First-principles data

LAK on r2SCAN geometries run on amorphous form of InGaZnO4, O atom (bonded to 1 In, 1 Ga and 2 Zn; 2.71 Å from the defect) at an O vacancy holding one H (charge +1; as H on metal; the missing O was bonded to 2 In and 2 Zn; nearest metals In at 2.0 Å, Zn at 2.2 Å, Zn at 2.2 Å, In at 2.6 Å and Zn at 3.2 Å) (remark: such values missed their lab check; a learned potential made the glass) finished: quadrupole coupling C_Q of ¹⁷O = -2.30 MHz